Simulation summary

compound  space group  system  method  remark  result
CsHgGaF6  P312  -  DFT-PBEsol  -  average volume per atom 19.7 A^3/atom
SnGe2SeTe2  P-3m1  -  hybrid DFT (HSE06)  -  calculated smallest direct gap 0.220 eV
In2Sb2S3Te3  P2/m  +1.2% shear strain between [100] and [010]  rev-vdW-DF2  -  electronic DOS in a window of about ±0.2 eV centered on the Fermi energy 0.229 states/eV per atom; strain energy 0.304 meV atom⁻¹; shear stress component 0.293 GPa
PuSe  Pm-3m  -  DFT-PBEsol  -  magnetization M 2.95 μB/atom
Cd4HgS4Te  Cm  -  WC  doubtful: the gap is so narrow that the bands may be crossed or inverted  calculated smallest direct gap 0.040 eV
CaTiIrAl  P4/nmm  -  PET-OMat-S (machine-learned potential)  -  E_f -0.32 eV atom⁻¹
Sc3Hf2N4  R-3m  ε_[0001] = +1%, uniaxial  hybrid DFT (HSE06)  -  electronic DOS in a window of about ±0.2 eV centered on the Fermi energy 0.241 states/eV per atom; strain energy 1.182 meV atom⁻¹; uniaxial tensile stress (negative in compression) 2.934 GPa
Sn3PtS7Te  R3m  uniaxially strained by +3% along [0001], zero transverse strain  MACE-MPA-0 (machine-learned potential)  -  strain energy 6.088 meV atom⁻¹; uniaxial tensile stress (negative in compression) 2.574 GPa